{"compound": "freestanding (110)-oriented ZrO2 thin film 8 cation layers thick, cut from the ferroelectric orthorhombic Pca2_1 phase", "system": "polar axis along c, under +1.5% biaxial strain, clean surfaces", "method": "r²SCAN+rVV10", "remark": "not checked against measurements; the k-mesh can miss a band edge", "χ (bulk CBM, two-surface average) [eV]": 1.78}
{"compound": "free-standing (101) slab of nonpolar orthorhombic (Pbcn) Hf0.5Zr0.5O2 with 8 cation layers", "system": "hkl relative to a 4.9 Å × 5.7 Å × 5.2 Å cell, alternating Hf and Zr cation planes, unpassivated", "method": "HSE06 on r²SCAN+rVV10 geometries", "remark": "not checked against measurements; it may have no barrier to the lower form; only metastable; the k-mesh can miss a band edge", "depth of the bulk conduction band minimum below the higher of the two surface vacuum levels [eV]": 1.72, "E_ea relative to the bulk conduction-band edge (face with the lower vacuum energy) [eV]": 0.73}
{"compound": "freestanding (010)-oriented HfO2 thin film 6 cation layers thick, cut from the ferroelectric orthorhombic Pca2_1 phase", "system": "polar axis [001], NH3-covered surfaces (2 NH3/26 Å² each)", "method": "HSE06 on r²SCAN+rVV10 geometries", "remark": "not checked against measurements; the lowest empty level may be a vacuum state; sensitive to the arrangement of H; the k-mesh can miss a band edge", "EA (average of both surfaces) [eV]": 0.65, "calculated band gap (counting any surface states) [eV]": 4.83}